Simulation summary

According to PBEsol on HSE06 geometries, a N_{O}-S_{O} pair in OZn (charge +2, spin 1/2, about C1 symmetry, nucleus: Zn with 3 O at 1.92 to 1.95 Å and 1 S at 2.33 Å, 3.24 Å from the atom with the most spin) has a ⁶⁷Zn electric quadrupole coupling e²qQ/h of 25.7 MHz and a spin density integrated over the atom's Voronoi cell of 0.008 electrons.

At the DD-PBE0 on HSE06 geometries level, a Mg_{Ga}-Zn_{Ga} pair in monoclinic Ga2O3 (charge 0, spin 1, on the Ga site with 4 O at a mean 1.84 Å and the Ga site with 6 O at a mean 2.00 Å, about C1 symmetry, nucleus: Zn with 4 O at 1.86 to 2.01 Å, part of the defect, 1.98 Å from the atom with the most spin) (remark: the ground state is unsure) shows a ⁶⁷Zn electric quadrupole coupling e²qQ/h of -30.6 MHz and a spin density integrated over the atom's Voronoi cell of 0.006 electrons.

At the DD-PBE0 on HSE06 geometries level, the point defect Zn_{Zr} in baddeleyite (O2Zr) (charge -1, spin 1/2, about C1 symmetry, nucleus: Zn with 3 O at 2.00 to 2.05 Å, part of the defect, 2.6 Å from the atom with the most spin) (remark: this charge is never the stable one) shows a ⁶⁷Zn electric quadrupole coupling e²qQ/h of 22.6 MHz and a spin density integrated over the atom's Voronoi cell of 0.005 electrons.

At the DD-PBE0 on HSE06 geometries level, the point defect Au_{Ga} in GaInO4Zn in P2/m (Ga and Zn ordered in rows, charge -1, spin 1/2, about Cs symmetry, nucleus: Zn with 5 O at 1.99 to 2.12 Å, 3.13 Å from the atom with the most spin, mean of 2 alike) shows a ⁶⁷Zn electric quadrupole coupling e²qQ/h of -11.3 MHz and a spin density integrated over the atom's Voronoi cell of -0.001 electrons.